Calculated properties

Compound & Case & Theory & Remark & Result \\
\hline
polar orthorhombic (Pca21) ZrO2 with N on 3.12% of the anion sites and compensating vacancies on 1.56% of the O sites & (111) film at -2% biaxial strain, Zr32O61N2 cell, uniform polarization reversal with the polar and spacer layers swapping roles & HSE06 on r2SCAN+rVV10 geometries & - & calculated electronic band gap (at the transition state) 4.2 eV \\
layered hexagonal phase of AlN containing calcium at 16.7% and zirconium at 16.7% of the cation sites, constrained to stay flat & Al32Ca8Zr8N48 SQS supercell, one configuration, coherent with wurtzite (0001) at -2% biaxial strain & r2SCAN+rVV10 & the same calculation in HSE06 missed its lab check & calculated electronic band gap (counting any defect levels) 1.8 eV \\